| Compound | Symmetry | Method | Average DOS within approximately ±0.4 eV of the Fermi level [states/eV per atom] |
|---|---|---|---|
| Sc3Pd2AlGa3 | P-6 | hybrid DFT (HSE06) | 0.280 |